Simulation summary

We ran hybrid DFT (HSE06) on cubic perovskite rubidium tantalate and found that its theoretical band gap is 3.46 eV.

When BiRh (P6/mmm) is calculated with rev-vdW-DF2, the theoretical band gap is 0.00 eV. When BiRh (B8_1, P63/mmc) is measured, the band gap is 0 eV (a metal, no gap).

We ran QSGW on FGaO4Se (C2/c) and found that its theoretical band gap is 8.04 eV.

When Al2Si5C5N2 (R3m) is calculated with hybrid DFT (HSE06), the theoretical band gap is 1.52 eV.

When hafnium indium carbide (R-3m) is calculated with DFT (r2SCAN), the theoretical band gap is 0.00 eV. Measurements on Hf2InC (211 MAX phase, P63/mmc) find a band gap of 0 eV (a metal, no gap).

When Bi2Hg3O6 (R-3c) is calculated with r²SCAN+rVV10, the theoretical band gap is 2.62 eV.

We ran hybrid DFT (HSE06) on SiSe (Cmc21) and found that its theoretical band gap is 1.02 eV.

We ran DFT (r2SCAN) on SeS (P3121) and found that its theoretical band gap is 1.89 eV.